Calculated properties

| Crystal | Symmetry | Case | Theory | Remark | Result |
|---|---|---|---|---|---|
| Ga2Ti6C | P4/mmm | - | PET-OMat-S (machine-learned potential) | - | shear modulus (Hill average) 67.03 GPa; Young's modulus (Hill average) 171.0 GPa; elastic constant C11 225.2 GPa; elastic constant C12 85.81 GPa; elastic constant C13 87.51 GPa; elastic constant C33 177.5 GPa |
| Cd2MgTe3 | Imm2 | - | DFT (PBEsol) | - | shear modulus (Hill average) 13.09 GPa; Young's modulus (Hill average) 35.38 GPa; Poisson's ratio (Hill average) 0.351; longitudinal speed of sound in a polycrystal 3.328 km/s; transverse speed of sound in a polycrystal 1.594 km/s |
| Co4BaO7 | P63/m | - | SevenNet-0 (machine-learned potential) | not the ground state | shear modulus (Hill average) 29.57 GPa; Young's modulus (Hill average) 78.91 GPa; elastic constant C11 139.9 GPa; elastic constant C12 82.14 GPa; elastic constant C13 43.52 GPa; elastic constant C33 112.8 GPa |
| Na3Ca3Sb2Bi | P-62m | on the lattice of Na3Sr3Sb2Bi | PET-OMat-S (machine-learned potential) | - | shear modulus (Hill average) 15.44 GPa; Young's modulus (Hill average) 36.35 GPa; elastic constant C11 37.74 GPa; elastic constant C12 9.23 GPa; elastic constant C13 7.03 GPa; elastic constant C33 47.24 GPa |
| Mn3CoPtNi5 | Pm | - | PET-OMat-S (machine-learned potential) | - | shear modulus (Hill average) 68.59 GPa; Young's modulus (Hill average) 181.7 GPa; Poisson's ratio (Hill average) 0.325; longitudinal speed of sound in a polycrystal 5.218 km/s; transverse speed of sound in a polycrystal 2.659 km/s; elastic Debye temperature 385.4 K |
| ErNaTe2 | R-3m | - | r2SCAN meta-GGA | - | shear modulus (Hill average) 20.07 GPa; Young's modulus (Hill average) 49.79 GPa; elastic constant C11 68.33 GPa; elastic constant C12 17.14 GPa; elastic constant C13 18.85 GPa; elastic constant C33 45.46 GPa |
| ScTe4 | P4/mcc | - | MACE-MPA-0 (machine-learned potential) | - | shear modulus (Hill average) 13.84 GPa; Young's modulus (Hill average) 32.66 GPa; elastic constant C11 44.91 GPa; elastic constant C12 16.99 GPa; elastic constant C13 -1.75 GPa; elastic constant C33 40.02 GPa |
| Rb2AsGeH | P21/m | on the lattice of Rb2AsSnH | DFT (PBEsol) | - | shear modulus (Hill average) 8.26 GPa; Young's modulus (Hill average) 20.00 GPa; Poisson's ratio (Hill average) 0.210; longitudinal speed of sound in a polycrystal 2.559 km/s; transverse speed of sound in a polycrystal 1.550 km/s; elastic Debye temperature 162.6 K |